Simulation summary

With HSE06 on r2SCAN geometries, we obtain for an In atom (neighbours O at 2.11, 2.15, 2.18, 2.34 and 2.39 Å; H at 1.91 Å; nearest metal Ga at 2.99 Å; 1.91 Å from the defect) at an O vacancy holding one H (charge 0; as H on metal; the missing O was bonded to 2 In and 2 Zn; nearest metals Zn at 1.9 Å, In at 2.0 Å, In at 2.5 Å, Zn at 2.8 Å and In at 3.5 Å) in amorphous InGaZnO4 (cooled at 270 K/ps) (remark: not checked against measurements; a learned potential made the glass; this method's Ga and In couplings were 30 to 70% too small in two measured radicals; the isotropic part lacks core polarization; this form is never the stable one in HSE06) an isotropic ¹¹⁵In hyperfine coupling of -20.1 MHz, a principal ¹¹⁵In hyperfine value (smallest in size) of -15.9 MHz, a principal ¹¹⁵In hyperfine value (middle in size) of -22.2 MHz and a principal ¹¹⁵In hyperfine value (largest in size) of -22.2 MHz.